DFT results

Calculations on Ti2V4C5 (P3112) with DFT (r2SCAN) yield an enthalpy of formation of -0.78 eV/atom. With DFT (r2SCAN), we obtain for scheelite-type thallium perrhenate an enthalpy of formation of -1.66 eV/atom. With r2SCAN+rVV10, we obtain for cubic sodium antimonide an enthalpy of formation of -0.55 eV/atom. Experiment gives Na3Sb (P63/mmc) a formation enthalpy of -200 kJ/mol. With DFT (r2SCAN), we obtain for Bi2MgO5 (Pbca, No. 61) an enthalpy of formation of -1.54 eV/atom. Calculations on K2BeGeTe4 (I-42m, No. 121) with r2SCAN+rVV10 yield an enthalpy of formation of -0.67 eV/atom. With DFT (r2SCAN), we obtain for Cr3Si5B (C2, No. 5) an enthalpy of formation of -0.13 eV/atom. Calculations on Sc3Pt7Si4 (C2/m, No. 12) with DFT (r2SCAN) yield an enthalpy of formation of -1.12 eV/atom. Calculations on BaSrTa2O7 (Immm, No. 71) with DFT (r2SCAN) yield an enthalpy of formation of -3.33 eV/atom. Calculations on Sc2Ti3CN4 (Cmcm, No. 63) with DFT (r2SCAN) yield an enthalpy of formation of -1.83 eV/atom. With DFT (r2SCAN), we obtain for Li7CaCo10Al12 (Amm2, No. 38) an enthalpy of formation of -0.34 eV/atom. With r2SCAN+rVV10, we obtain for Na2MgB4C4 (P2/c, No. 13) an enthalpy of formation of -0.15 eV/atom. Calculations on CsAlSb4Si2Se12 (P-42c, No. 112) with r2SCAN+rVV10 yield an enthalpy of formation of -0.56 eV/atom. With DFT (r2SCAN), we obtain for Ca2GaPN4 (I-4, No. 82) an enthalpy of formation of -1.07 eV/atom. Calculations on CsKSi2 (P23, No. 195) with DFT (r2SCAN) yield an enthalpy of formation of -0.14 eV/atom. With HSEsol, we obtain for Mg31GaAsSe31 (R3m, No. 160) an enthalpy of formation of -1.36 eV/atom. With DFT (r2SCAN), we obtain for GdYGa18B4N24 (P1) an enthalpy of formation of -0.65 eV/atom. With DFT (r2SCAN), we obtain for Ti8Ru13Ge7 (Cm) an enthalpy of formation of -0.72 eV/atom. Calculations on Ba3Nb32VO56 (Pm, No. 6) with DFT (r2SCAN) yield an enthalpy of formation of -2.72 eV/atom. Calculations on CsLa8Zn4Ge3AsO9 (P21/m, No. 11) with DFT (r2SCAN) yield an enthalpy of formation of -2.39 eV/atom. Calculations on CsLa2Te3 (P-3m1, No. 164) with DFT (r2SCAN) yield an enthalpy of formation of -1.78 eV/atom. Calculations on Rb2Os2O9 (P1, No. 1) with DFT (r2SCAN) yield an enthalpy of formation of -1.32 eV/atom. With r2SCANh, we obtain for ThNiSn (F-43m, No. 216) an enthalpy of formation of -0.80 eV/atom. With DFT (r2SCAN), we obtain for C49-titanium disilicide an enthalpy of formation of -0.55 eV/atom. When TiSi2 (Fddd) is measured, the formation enthalpy is -42.9 kcal/mol (298 K). With r2SCAN+U, we obtain for Ni17Rh2O20 (P-1, No. 2) an enthalpy of formation of -1.17 eV/atom.